Computed values

* CdAt₂ (No. 122): PET-MAD-S 1.6 (machine-learned potential) (remark: doubtful: it relaxed to a cell whose proportions differ from the given one's by over 8%) lowest optical phonon at the zone centre (negative if imaginary) 25.71 cm⁻¹
* CaTaNO₂ (No. 123): SevenNet-l3i5 (machine-learned potential) volume 13.1 Å³/atom